At the DFT-PBEsol level, asymmetric Σ75 boundary between bcc Mo grains with (3 $\bar{4}$ 0) and (2 $\bar{1}$1 10) boundary planes, misorientation 52.2°, with an interstitial H atom (number 2 of 210 candidate sites, most stable first, ranked by a machine-learned force field, solute areal density 0.67 nm⁻²) (remark: not checked against measurements) shows a segregation energy relative to the most stable bulk Mo site (negative = bound) of -0.96 eV.